Calculated properties

crystal & system & method & remark & site-substitution energy against elemental bulk Ru and W [eV] \\
\hline
Ru on W's site in amorphous W64B20N16 & mean over sites & PBEsol on r2SCAN geometries & not checked against measurements; a learned potential made the glass & -0.15 \\